formula; space group; case; method; result
SrAsO3; P1; calculated at 300 K; r²SCAN; "lattice thermal conductivity along the a axis 1.0 W/(m·K); κ_lat (b axis) 1.0 W/(m·K); κ_lat (c axis) 1.5 W/(m·K)"
Nb2Ba2O7; Cmc2_1; calculated at 300 K; r²SCAN; "lattice thermal conductivity along the a axis 4.1 W/(m·K); κ_lat (b axis) 1.4 W/(m·K); κ_lat (c axis) 1.9 W/(m·K)"
Sb2AsSe2; C2/m; calculated at 300 K; r2SCAN+rVV10; "lattice thermal conductivity along the a axis 0.79 W/(m·K); κ_lat (b axis) 3.6 W/(m·K); κ_lat (c axis) 1.0 W/(m·K)"
Gd2OSe2; Pnma; calculated at 300 K; r²SCAN; "lattice thermal conductivity 2.9 W/(m·K); phonon thermal conductivity of the isotopically pure crystal 2.9 W/(m·K); κ_L at 100 nm grain size 2.1 W/(m·K); lattice thermal diffusivity α_L 1.7 mm²/s; C_V per unit volume 1.68 MJ/(m³ K); heat-capacity-weighted anharmonic phonon linewidth as a percentage of frequency 1.5"